ordered Cs0.5Rb0.5LiHgSe2 in Cmm2 by DFT-PBEsol => electron effective mass 0.36 m_e
ordered HgSi0.5Ge0.5P2 in I-4 by DFT-r2SCAN => electron effective mass 0.09 m_e
ordered Mg0.25Hg0.5Zn0.25Te in Pmm2 by DFT-r2SCAN => electron effective mass 0.07 m_e
ordered Sn0.5Ge2Si0.5N4 in R3m by DFT-r2SCAN => electron effective mass 0.40 m_e
InGaS2 in P3m1 by HSE06+D3(BJ) => electron effective mass 0.20 m_e
Rb3Sc3TeSe5 in Cm by DFT-PBEsol (remark: doubtful) => electron effective mass 0.62 m_e
ordered GaTe0.5S0.5 in R3m by DFT (LDA) => electron effective mass 0.22 m_e
KCu3O2 in P2 by N12 => electron effective mass 1.02 m_e
AuCdAlS3 in Cm by DFT-PBEsol => electron effective mass 0.14 m_e
LuScCu2O4 in P-3m1 by r2SCAN+D3(BJ) => electron effective mass 0.94 m_e
K2ScInO4 in P2/m by MVS => electron effective mass 0.40 m_e
AgCs2GaF6 in P-3m1 by TASK => electron effective mass 0.77 m_e
BaAlGaB2O7 in R3 by DFT-PBEsol => electron effective mass 0.56 m_e
SrCaAuSb in F-43m by DFT (LDA) => electron effective mass 0.12 m_e
CdZn2Se2Te in P3m1 by DFT-r2SCAN => electron effective mass 0.09 m_e
Ca2PtO4 in Cmmm by DFT-PBEsol => electron effective mass 1.21 m_e
Ba2CdF6 in Immm by MS0 => electron effective mass 0.63 m_e
In2Ga5P7 in I-4m2 by DFT-r2SCAN => electron effective mass 0.19 m_e
CaGa2S2Te2 in C2 by DFT-HSE06 => electron effective mass 0.52 m_e
InAl2Se3 in C2/m by HSE06+D3(BJ) => electron effective mass 0.44 m_e
ZrSnPtS6 in Cm by HSE06+D3(BJ) => electron effective mass 0.85 m_e
Sr4Se3S in Pm-3m by GLLB-SC => electron effective mass 0.43 m_e
AlB4P4Sb in I-4 by HLE17 => electron effective mass 0.37 m_e
AgAuCuTaTe4 in P222 by HISS => electron effective mass 0.83 m_e
Zn3TeN4 in I-42m by r2SCAN+D3(BJ)+SOC => electron effective mass 0.11 m_e
Pb3HgSe3Te in R3m by r2SCAN+rVV10 => electron effective mass 0.19 m_e
Sc3InYN5 in Imm2 by DFT (LDA) => electron effective mass 0.29 m_e
Na2TlInI4 in P2/m by DFT-r2SCAN (remark: doubtful) => electron effective mass 0.50 m_e
RbBrCl2 in R-3m by HISS => electron effective mass 0.91 m_e
MgZn2S2Se in Imm2 by DFT-r2SCAN => electron effective mass 0.20 m_e
Rb2Pt in Fm-3m by TPSS => electron effective mass 0.61 m_e
AgAlGeSe4 in I-4 by DFT-r2SCAN => electron effective mass 0.22 m_e